Computed values

| Compound | Space group | experimental value | Theory | Remark | Result |
|---|---|---|---|---|---|
| P63/mmc InGaO3(11-20) on P4mm BaTiO3(110) | - | - | r²SCAN+rVV10 | - | separation work 1.46 J m-2; shortest distance across the interface 1.89 Å; interface dipole barrier -0.274 eV |
| Bi₂TeO₆(010) (Cmce) grown on zinc aluminum selenide (100) (I-4) | - | - | r²SCAN+rVV10 with HSE06 band edges | - | valence band lineup (Bi₂TeO₆ measured from ZnAl₂Se₄) -0.949 eV; conduction band lineup (Bi₂TeO₆ measured from ZnAl₂Se₄) -1.21 eV |
| antimony telluride monolayer contacted by niobium diselenide | - | - | r²SCAN+rVV10 | - | ideal work of separation (unrelaxed) 0.314 J m-2; vertical separation dz at the interface 3.33 Å; WF of the contact 5.79 eV; vacuum-level shift ΔE_vac upon sheet adsorption -0.801 eV |
| Fm-3m CaF2(111) on Fm-3m KBr(100) | - | - | r²SCAN+rVV10 with HSE06 band edges | - | valence band lineup (CaF₂ measured from KBr) -2.75 eV; conduction band lineup (CaF₂ measured from KBr) 1.22 eV |
| gallium antimonide (110) covered by tungsten | - | - | r²SCAN with HSE06 band edges | this method failed a lab check: a barrier's change between two contacts on one III–V crystal; this method failed a lab check: a barrier's change between two nitrides or other such compounds on Si or Ge | Schottky barrier to the conduction band 0.150 eV; Schottky barrier to the valence band 0.387 eV |
| 1L-boron nitride/1L-mercuric iodide | - | - | HSE06 with r²SCAN's spin-orbit shift | - | calculated bandgap of HgI₂ 2.56 eV; calculated bandgap of BN 5.65 eV |
| zirconium(10-11) (P6₃/mmc)/lead selenide (100) (Fm-3m) Schottky contact, lattice match 3 | - | - | r²SCAN+rVV10 with HSE06 band edges | this method failed a lab check: a barrier's change between two metals on one substrate | Schottky barrier to the valence band 0.240 eV |
| I41/amd TiO2(112) on I41/a SrWO4(001) | - | - | r²SCAN+rVV10 | - | separation work 1.33 J m-2; shortest distance across the interface 2.20 Å; interface dipole barrier 1.26 eV |
| R-3m TlBiTe2(10-14) on Fd-3m Si(110) | - | - | r²SCAN+rVV10 with HSE06 band edges | - | valence band lineup (TlBiTe₂ measured from Si) -0.0549 eV; conduction band lineup (TlBiTe₂ measured from Si) -0.974 eV |
| dititanium nitride (110) (P4₂/mnm)/lanthanum oxyorthosilicate (010) (P2₁/c) stack, lattice match 2 | - | - | r²SCAN+rVV10 | - | shortest distance across the interface 1.94 Å; interface dipole barrier 1.43 eV |
| tantalum(111) (Im-3m)/AgScSe₂(10-12) (P-3m1) stack | - | - | r²SCAN+rVV10 | - | shortest distance across the interface 2.51 Å; interface dipole barrier -0.499 eV |
| NdSF(001) (P4/nmm)/tungsten diselenide (0001) (P6₃/mmc) stack | - | - | r²SCAN+rVV10 | - | separation work 0.301 J m-2; shortest distance across the interface 3.58 Å; interface dipole barrier 0.0675 eV |
| Fm-3m Al(110) on C2/m BaBiO3(10-1) | - | - | r²SCAN+rVV10 | this method failed a lab check: work of separation | separation work 3.12 J m-2 |
| I4/mcm RbN3(100) on P63/mmc MoTe2(0001) | - | - | r²SCAN+rVV10 | - | separation work 0.265 J m-2; shortest distance across the interface 3.43 Å; interface dipole barrier -0.124 eV |
| strontium nitride bromide (10-14) (R-3m) grown on bismuth oxyselenide (103) (I4/mmm) | - | - | r²SCAN+rVV10 with HSE06 band edges | - | valence band lineup (Sr₂NBr measured from Bi₂O₂Se) -0.812 eV; conduction band lineup (Sr₂NBr measured from Bi₂O₂Se) 1.12 eV |
| zirconium diselenide monolayer contacted by indium(101) | - | - | r²SCAN+rVV10 | - | ideal work of separation (unrelaxed) 0.546 J m-2; vertical separation dz at the interface 2.98 Å; WF of the contact 3.93 eV; vacuum-level shift ΔE_vac upon sheet adsorption 1.12 eV |
| spinel In₂O₄Zn | Fd-3m, #227 | - | r²SCAN | - | B0 157 GPa |
| barium magnesium niobate (0001) (P-3m1)/cuprous oxide (111) (Pn-3m) stack | - | - | r²SCAN+rVV10 | - | separation work 1.35 J m-2; shortest distance across the interface 1.86 Å; interface dipole barrier -2.23 eV |
| Ni(001) on YTaO4(−111) (M′-fergusonite structure) | - | - | r²SCAN+rVV10 with HSE06 band edges | - | Schottky barrier to the conduction band 1.90 eV |
| V₂B₃(010) (Cmcm)/FeNi(100) (P4/mmm) stack | - | - | r²SCAN+rVV10 | - | separation work 4.82 J m-2; shortest distance across the interface 2.12 Å; ΔΦ (V₂B₃ relative to FeNi) -0.270 eV |
| trimolybdenum silicide (111) (Pm-3n)/copper(111) (Fm-3m) stack, lattice match 2 | - | - | r²SCAN+rVV10 | - | separation work 3.60 J m-2; shortest distance across the interface 2.53 Å; ΔΦ (Mo₃Si relative to Cu) -0.754 eV |
| 1L-MoₓW₁₋ₓSe₂ (x = 0.5)/1L-tungsten disulfide | - | - | r²SCAN+rVV10 with HSE06 band edges | - | conduction band lineup (Mo₀.₅W₀.₅Se₂ measured from WS₂) 0.114 eV |
| PoSr | Fm-3m, #225 | density 6.3 g/cm³ (halite type) | r²SCAN | - | ρ_calc 6.11 g/cm^3; energy above the convex hull of competing phases -370 meV/atom; atomisation energy per atom 3.76 eV per atom |
| FeAl₆(100) (Cmcm)/ruthenium ditelluride (110) (Pa-3) Schottky contact | - | - | r²SCAN+rVV10 with HSE06 band edges | this method failed a lab check: a barrier's change between two metals on one substrate | Schottky barrier to the conduction band -0.0608 eV; Schottky barrier to the valence band 0.762 eV |